DFT results

[transition-state theory on optB88-vdW//r2SCAN+rVV10] amorphous SiO₂ with an OH density of 4.1 per nm², holding the product of O-H* + MoO₂Br₂ → O-MoO₂Br* + HBr, reaction MoO2Br* + H2 → MoHO2* + HBr, A = 1.45 nm², P = 10 Pa (remark: not checked against measurements; no saddle was found; one patch of a glass that a learned potential made; the reference surface relaxed to a lower form; the slab has a lower form): log10 of the net turnover frequency in s⁻¹ at 150 °C, neglecting competing reactions = -11.6, log10 of the net turnover frequency in s⁻¹ at 250 °C, neglecting competing reactions = -8.5, log10 of the net turnover frequency in s⁻¹ at 350 °C, neglecting competing reactions = -6.5, log10 of the net turnover frequency in s⁻¹ at 450 °C, neglecting competing reactions = -5.0
[transition-state theory on optB88-vdW//r2SCAN+rVV10] bare W(110), reaction HfCp(NMe2)3 → Hf(C5H5)(NMe2)2* + NMe2* (HfCp(NMe2)3 = (cyclopentadienyl)tris(dimethylamido)hafnium) at a full inhibitor layer of pyrrole (bound by pyrrole → C4H4N* + ½ H2; 4.7 per nm²), less one molecule per cell,, 1.48 nm² cell, gas at 10 Pa (remark: not checked against measurements; from a constrained structure, not a true saddle; the final products' energy is unknown; the inhibitors move aside, over an unknown barrier; with estimated vibrations): log10 of the net turnover frequency in s⁻¹ at 150 °C, neglecting competing reactions = -22.1, log10 of the net turnover frequency in s⁻¹ at 250 °C, neglecting competing reactions = -19.1, log10 of the net turnover frequency in s⁻¹ at 350 °C, neglecting competing reactions = -17.2
[transition-state theory on rev-vdW-DF2//r2SCAN+rVV10] TiN(111) with θ(O) = 1 at the next N sites and θ(H) = 1/3 on top of the O, reaction OH* + BuPO3H2 → O2P(OH)Bu* + H2O (BuPO3H2 = butylphosphonic acid), A = 0.93 nm², P = 10 Pa (remark: this method missed its lab check on sticking probabilities; from a constrained structure, not a true saddle; with estimated vibrations): log10 of the net turnover frequency in s⁻¹ at 150 °C, neglecting competing reactions = -18.6, log10 of the net turnover frequency in s⁻¹ at 250 °C, neglecting competing reactions = -14.0, log10 of the net turnover frequency in s⁻¹ at 350 °C, neglecting competing reactions = -12.5, log10 of the net turnover frequency in s⁻¹ at 450 °C, neglecting competing reactions = -11.3
[transition-state theory on optB88-vdW//r2SCAN+rVV10] bare molybdenum(110), reaction [C5H7O2]* + Mo(PhEt)2 → [C5H7O2]Mo(PhEt)* + PhEt (Mo(PhEt)2 = bis(ethylbenzene)molybdenum) at a full inhibitor layer of acetylacetone (enol) (bound by Hacac → C5H7O2* + ½ H2; 3.3 per nm²), less one molecule per cell,, A = 1.54 nm², P = 10 Pa (remark: not checked against measurements; a spectator ligand has slipped on or left its metal; an upper limit; assumes that the by-product leaves freely; from a constrained structure, not a true saddle; the final products' energy is unknown; with estimated vibrations): log10 of the net turnover frequency in s⁻¹ at 150 °C, neglecting competing reactions = -10.7, log10 of the net turnover frequency in s⁻¹ at 250 °C, neglecting competing reactions = -9.1, log10 of the net turnover frequency in s⁻¹ at 350 °C, neglecting competing reactions = -7.9
[transition-state theory on optB88-vdW//r2SCAN+rVV10] bare ruthenium(0001), reaction C3H8ClSi* + H2O → SiMe3Cl + OH* at a full inhibitor layer of chlorotrimethylsilane (bound by SiMe3Cl → SiC3H8Cl* + ½ H2; 1.9 per nm²), A = 1.57 nm², P = 10 Pa (remark: r2SCAN+rVV10 missed its lab check on layers' densities and losses; a barrierless path may exist; some of the layer's molecules broke further as it was packed; the loss may only thin the layer; the reference surface relaxed to a lower form; the surface rearranged as it relaxed): log10 of the net turnover frequency in s⁻¹ at 150 °C, neglecting competing reactions = -6.8, log10 of the net turnover frequency in s⁻¹ at 250 °C, neglecting competing reactions = -5.4, log10 of the net turnover frequency in s⁻¹ at 350 °C, neglecting competing reactions = -4.4, log10 of the net turnover frequency in s⁻¹ at 450 °C, neglecting competing reactions = -3.6
[transition-state theory on r2SCAN+rVV10] native copper oxide modeled as Cu₂O(100) with 5.6 bridging OH nm⁻², reaction [C4H9O3P]H* + Hf(NMe2)4 → [C4H9O3P]Hf(NMe2)3* + HNMe2 (Hf(NMe2)4 = tetrakis(dimethylamido)hafnium) at a full inhibitor layer of butylphosphonic acid (bound by BuPO3H2 + OH* → PC4H10O3* + H2O; 5.6 per nm²), A = 1.43 nm², P = 10 Pa (remark: not checked against measurements; from a constrained structure, not a true saddle; the final products' energy is unknown; with estimated vibrations): log10 of the net turnover frequency in s⁻¹ at 150 °C, neglecting competing reactions = -62.0, log10 of the net turnover frequency in s⁻¹ at 250 °C, neglecting competing reactions = -51.2, log10 of the net turnover frequency in s⁻¹ at 350 °C, neglecting competing reactions = -43.8
[transition-state theory on r2SCAN+rVV10] amorphous HfO2 with 6.7 OH per nm², reaction Hf(NMe2)4 → HfC8H24N4(H)* (in which the surface's O-H bond parts, with what it took from the surface in brackets; Hf(NMe2)4 = tetrakis(dimethylamido)hafnium) at a full inhibitor layer of methanesulfonic acid (bound by MeSO3H + OH* → CH3SO3* + H2O; 4.2 per nm²), less one molecule per cell,, 1.19 nm² cell, gas at 10 Pa (remark: not checked against measurements; one patch of a glass that a learned potential made; the product can fall back, so it assumes a further step that takes 1 s; the reference layer relaxed to a lower form; with estimated vibrations): log10 of the net turnover frequency in s⁻¹ at 150 °C, neglecting competing reactions = -7.4, log10 of the net turnover frequency in s⁻¹ at 250 °C, neglecting competing reactions = -9.9, log10 of the net turnover frequency in s⁻¹ at 350 °C, neglecting competing reactions = -11.7
[transition-state theory on rev-vdW-DF2//r2SCAN+rVV10] amorphous Al2O3 with 7.2 OH per nm², reaction imidazole → N2C3H3* + H* (by N-H scission), 1.11 nm² cell, gas at 10 Pa (remark: this method missed its lab check on sticking probabilities; one patch of a glass that a learned potential made; the product can fall back, so it assumes a further step that takes 1 s; the product is barely a minimum; the slab has a lower form; with estimated vibrations): log10 of the net turnover frequency in s⁻¹ at 150 °C, neglecting competing reactions = -22.1, log10 of the net turnover frequency in s⁻¹ at 250 °C, neglecting competing reactions = -18.5, log10 of the net turnover frequency in s⁻¹ at 350 °C, neglecting competing reactions = -17.6, log10 of the net turnover frequency in s⁻¹ at 450 °C, neglecting competing reactions = -17.2
[transition-state theory on HSE06-D3(BJ)//r2SCAN+rVV10] non-crystalline Si₃N₄ with 4.3 surface NH₂ and 4.3 surface NH per square nanometer, reaction W(CO)6 → WC6O6* (in which the surface's Si-N bond parts), A = 1.16 nm², P = 10 Pa (remark: r2SCAN+rVV10 missed its lab check on sticking probabilities; its edge-sharing tetrahedra may be unusually reactive; one patch of a glass that a learned potential made; the product can fall back, so it assumes a further step that takes 1 s; the slab has a lower form): log10 of the net turnover frequency in s⁻¹ at 150 °C, neglecting competing reactions = -8.3, log10 of the net turnover frequency in s⁻¹ at 250 °C, neglecting competing reactions = -7.0, log10 of the net turnover frequency in s⁻¹ at 350 °C, neglecting competing reactions = -6.2, log10 of the net turnover frequency in s⁻¹ at 450 °C, neglecting competing reactions = -6.7
[transition-state theory on rev-vdW-DF2//r2SCAN+rVV10] bare cobalt(0001), reaction Ru(tmm)(CO)3 → C7H5O3Ru* + H* (by C-H scission; Ru(tmm)(CO)3 = tricarbonyl(trimethylenemethane)ruthenium) at a full inhibitor layer of acetic acid (bound by AcOH → C2H3O2* + ½ H2; 6.8 per nm²), A = 1.47 nm², P = 10 Pa (remark: not checked against measurements; an unconfirmed saddle; assumes that the H is carried off; the inhibitors move aside, over an unknown barrier; with estimated vibrations): log10 of the net turnover frequency in s⁻¹ at 150 °C, neglecting competing reactions = -30.6, log10 of the net turnover frequency in s⁻¹ at 250 °C, neglecting competing reactions = -25.1, log10 of the net turnover frequency in s⁻¹ at 350 °C, neglecting competing reactions = -21.3
[transition-state theory on r2SCAN+rVV10] amorphous WO3 with 4.1 OH per nm² (a model of tungsten's native oxide), reaction O-H* + Ru(EtCp)2 → O-Ru(EtCp)* + EtCpH (Ru(EtCp)2 = bis(ethylcyclopentadienyl)ruthenium) at a full inhibitor layer of butylphosphonic acid (bound by BuPO3H2 + OH* → PC4H10O3* + H2O; 1.4 per nm²), 1.46 nm² cell, gas at 10 Pa (remark: not checked against measurements; an upper limit; assumes that the by-product leaves freely; from a constrained structure, not a true saddle; its electronic state is in doubt; one patch of a glass that a learned potential made; the final products' energy is unknown; with estimated vibrations): log10 of the net turnover frequency in s⁻¹ at 150 °C, neglecting competing reactions = -5.7, log10 of the net turnover frequency in s⁻¹ at 250 °C, neglecting competing reactions = -4.9, log10 of the net turnover frequency in s⁻¹ at 350 °C, neglecting competing reactions = -4.3
[transition-state theory on optB88-vdW//r2SCAN+rVV10] bare Cu(111), reaction MoOCl4 → MoOCl3* + Cl*, 0.88 nm² cell, gas at 10 Pa (remark: r2SCAN+rVV10 missed its lab check on sticking probabilities; the product can fall back, so it assumes a further step that takes 1 s): log10 of the net turnover frequency in s⁻¹ at 150 °C, neglecting competing reactions = 0.8, log10 of the net turnover frequency in s⁻¹ at 250 °C, neglecting competing reactions = 0.7, log10 of the net turnover frequency in s⁻¹ at 350 °C, neglecting competing reactions = 0.7, log10 of the net turnover frequency in s⁻¹ at 450 °C, neglecting competing reactions = 0.6
[transition-state theory on ωB97M-V//r2SCAN+rVV10] amorphous Ta2O5 with 4.7 OH per nm², reaction O-H* + MoO2Cl2 → O-MoOCl2(OH)* at a full inhibitor layer of ethanol (bound by EtOH + OH* → C2H5O* + H2O; 4.7 per nm²), less one molecule per cell,, 1.27 nm² cell, gas at 10 Pa (remark: not checked against measurements; one patch of a glass that a learned potential made; the product can fall back, so it assumes a further step that takes 1 s; the slab has a lower form; with estimated vibrations): log10 of the net turnover frequency in s⁻¹ at 250 °C, neglecting competing reactions = -8.8, log10 of the net turnover frequency in s⁻¹ at 400 °C, neglecting competing reactions = -10.0, log10 of the net turnover frequency in s⁻¹ at 550 °C, neglecting competing reactions = -10.6
[transition-state theory on optB88-vdW//r2SCAN+rVV10] hydroxylated m-ZrO₂(1̄11) with 4.5 bridging OH/nm², reaction O-H* + Hf(NMe2)4 → O-Hf(NMe2)3* + HNMe2 (Hf(NMe2)4 = tetrakis(dimethylamido)hafnium) at a full inhibitor layer of bis(dimethylamino)dimethylsilane (bound by SiMe2(NMe2)2 + H* → SiC4H12N* + C2H7N; 2.3 per nm²), A = 1.33 nm², P = 10 Pa (remark: not checked against measurements; from a constrained structure, not a true saddle; the final products' energy is unknown; the reference layer relaxed to a lower form; with estimated vibrations): log10 of the net turnover frequency in s⁻¹ at 150 °C, neglecting competing reactions = -66.4, log10 of the net turnover frequency in s⁻¹ at 250 °C, neglecting competing reactions = -55.2, log10 of the net turnover frequency in s⁻¹ at 350 °C, neglecting competing reactions = -47.7
[transition-state theory on optB88-vdW//r2SCAN+rVV10] amorphous TiO₂ with 4.1 OH/nm², reaction Ru(tmm)(CO)3 → Ru(tmm)(CO)2* + CO (Ru(tmm)(CO)3 = tricarbonyl(trimethylenemethane)ruthenium) at a full inhibitor layer of 3-hexyne (bound by hexyne + H* → C6H11*; 2.7 per nm²), less one molecule per cell,, A = 1.46 nm², P = 10 Pa (remark: not checked against measurements; an unconfirmed saddle; one patch of a glass that a learned potential made; the separated products may be too high; with estimated vibrations): log10 of the net turnover frequency in s⁻¹ at 150 °C, neglecting competing reactions = -9.8, log10 of the net turnover frequency in s⁻¹ at 250 °C, neglecting competing reactions = -8.1, log10 of the net turnover frequency in s⁻¹ at 350 °C, neglecting competing reactions = -6.9
[transition-state theory on optB88-vdW//r2SCAN+rVV10] Ge(100)-(2×1) with two H per dimer, one on each dimer atom, reaction Ge-H* + SiMe3(NMe2) → Ge-SiMe3* + HNMe2 (SiMe3(NMe2) = (dimethylamino)trimethylsilane), A = 1.28 nm², P = 10 Pa (remark: r2SCAN+rVV10 missed its lab check on sticking probabilities): log10 of the net turnover frequency in s⁻¹ at 150 °C, neglecting competing reactions = -6.4, log10 of the net turnover frequency in s⁻¹ at 250 °C, neglecting competing reactions = -5.5, log10 of the net turnover frequency in s⁻¹ at 350 °C, neglecting competing reactions = -4.9, log10 of the net turnover frequency in s⁻¹ at 450 °C, neglecting competing reactions = -4.5
[transition-state theory on rev-vdW-DF2//r2SCAN+rVV10] wurtzite CoO(0001) with 5.7 bridging OH per nm² (a model of cobalt's native oxide), reaction O-H* + Hf(NMe2)4 → O-Hf(NMe2)3* + HNMe2 (Hf(NMe2)4 = tetrakis(dimethylamido)hafnium) at a full inhibitor layer of butanethiol (bound by BuSH + OH* → C4H9S* + H2O; 5.7 per nm²), less one molecule per cell,, 1.40 nm² cell, gas at 10 Pa (remark: not checked against measurements; from a constrained structure, not a true saddle; the final products' energy is unknown; this method nearly closes the oxide's gap; with estimated vibrations): log10 of the net turnover frequency in s⁻¹ at 150 °C, neglecting competing reactions = -46.3, log10 of the net turnover frequency in s⁻¹ at 250 °C, neglecting competing reactions = -38.5, log10 of the net turnover frequency in s⁻¹ at 350 °C, neglecting competing reactions = -33.1